Computed values

When the (10-10) face of ZrAl2Er2Ba5O13 in P6_3/mmc (top layer Al2O (out of Ba3Er2Al2O3), then a half layer of O, Ba3Er2O2 (out of Ba3Er2Al2O3) and 4 O, from the bulk band edges) is calculated with hybrid DFT (HSE06) (remark: 4f levels left out), the ionization potential (IP) is 5.11 eV.